formula	symmetry	system	method	remark	result	lab value
Ti2SSe2Te	P3m1, #156	+1.5% biaxial strain parallel to (0001)	rev-vdW-DF2	-	lattice strain Δd/d0 of the (0001) planes -0.933 %	-
β-Ge3N4	P63/m	+1% biaxial strain in the (0001) plane	PBE0@PBE	-	calculated smallest valence-to-conduction band gap at the same k-point 3.757 eV	-
NbRuCN	P3m1, #156	-	rSCAN	-	volume 10.8 Å3/atom	-
Co2GeSi	P2_1, #4	+4.5% strain along [100], no Poisson relaxation	DFT-PBE	-	elastic strain energy 17.95 meV atom⁻¹; σ_uniaxial (tensile > 0) 10.13 GPa	-
Li2TaOsO6	R3	-2.4% biaxial strain in the (0001) plane	DFT-PBE	-	unit-cell parameter a 5.046 Å; unit-cell parameter c 13.99 Å; crystal density 7.765 g cm⁻³; average distance from each atom to its closest neighbor 1.955 Å; shortest Li nearest-neighbour distance 1.967 Å; d_max from Li to its first coordination shell 1.972 Å	-
HoCoNiSb2	P4/nmm, #129	-	DFT-PBE	4f levels left out	calculated E_CBM − E_VBM over the mesh k-points only (may exceed the true Eg, taken as 0 if below 0.1 eV) 0.00 eV	-
SiGe	Cm, #8	-	DFT-PBEsol	-	incompressibility 82 GPa	-
CaAl2S4	Fd-3m	-	DFT-PBEsol	-	lowest ω_opt(Γ) (< 0 if imaginary) 119.5 cm^-1	-
InAlN2	Cm, #8	+1.2% axial strain in the [010] direction	PBE+D3	-	calculated Eg 1.28 eV	Al0.5In0.5N (alloy, wurtzite, P63mc): optical gap = 2.56 eV (film, sputtered on sapphire, degenerate n-type 10^20-10^21 cm-3, Burstein-Moss shifted)
HfZrCl4F4	P2, #3	-	PBE+D3(BJ)	-	lowest ω_opt(Γ) (< 0 if imaginary) 30.49 cm^-1; orientationally averaged electronic relative permittivity εr,∞ 2.707	-
VPdNi	Imm2	-	RPBE	-	calculated Eg 0.00 eV	-
AsAlO3	R3m, #160	at 1.5 GPa	PBEsol+D3(BJ)	-	effective mass of electrons 0.65 m0	-
W3Mo5N8	C2/m, #12	+2% axial strain in the [001] direction	DFT-r2SCAN	-	unit-cell parameter a 12.44 Å; lattice parameter b 2.833 Å; unit-cell parameter c 10.07 Å; crystal density 11.72 g cm⁻³; average distance from each atom to its closest neighbor 2.156 Å; shortest W nearest-neighbour distance 2.148 Å	-
PtIr3Sn4	R3, #146	-	DFT-PBEsol	-	enthalpy of formation -0.15 eV atom⁻¹	-
NiMg	Pm-3m	-	RPBE	-	calculated Eg 0.00 eV	-
Ge3Si	P3m1	-0.5% uniaxial strain along [0001]	DFT-PBEsol	-	lowest ω_opt(Γ) (< 0 if imaginary) 51.97 cm^-1	-